Calculated properties

In$_4$PAsSb$_2$ (#38), 1 GPa by DFT-HSE06 → computed energy gap 0.3 eV